First-principles data

Q: What does r²SCAN give for SrPd₂Ga₂ (space group I4/mmm, #139)?
A: The density ρ is 7.25 g/cm3, the decomposition energy (negative if stable) is 33 meV per atom, the E_coh per atom is 3.87 eV per atom and the N(EF) is 0.51 per eV per atom.

Task: estimate the r2SCAN+D4 result for Si₂OBr₆ (space group R3̄, #148).
Answer: ⁷⁹Br NQR frequency 179.7 MHz